Within DFT-PBEsol, the (010) facet of Y$_2$PdGa$_2$ in #12 (4.3 Å thick) is found to have a workfunction of 3.70 eV. A Ba substitutional on Rb (Ba$_{\mathrm{Rb}}$) in RbCaH$_2$F in #123 (1/6 substitution) was studied in DFT-r2SCAN, where its lattice parameter a equals 4.482 angstrom, its cell length c equals 4.469 angstrom, its average bond length at the dopant site (12 nearest neighbors) equals 3.003 angstrom and its ΔV$_{atom}$/V$_{atom}$ equals -0.571 %. Within DFT-HSE06, a Sc substitutional on Y (Sc$_{\mathrm{Y}}$) (next to 2 P, 1 S and 3 Se) in Y$_8$P$_3$Se$_4$S in #166 (1/16 substitution) is found to have a substitution energy E$_{sub}$ of 0.56 eV. Within r2SCAN+D3(BJ), Zn3As2O8 in P-1 is found to have a computed E$_{gap}$ of 2.81 eV. Within vdW-DF-cx, a neutral Pt-on-Sn antisite (Pt$_{\mathrm{Sn}}$) in Pt$_4$GaSn in #123 (24-atom supercell, elemental reference states) (remark: doubtful: it includes the strain energy of another functional's geometry) is found to have a formation enthalpy of 2.58 eV. Within DFT-r2SCAN, ordered Ag$_2$BiSbTe$_{0.5}$Se$_{3.5}$ in #1 (near configuration) is found to have a minimum distance between the two tellurium atoms of 3.868 angstrom. Within r2SCAN+SOC, the (110) facet of Y$_5$IrZn$_4$ in #123 (4.9 Å thick) is found to have a workfunction of 3.28 eV. The (110) facet of Ti$_2$Ag$_5$ in #139 (10.2 Å thick) was studied in DFT-HSE06 (remark: doubtful: it includes the strain energy of another functional's geometry), where its surface energy γ equals 1.39 J m⁻².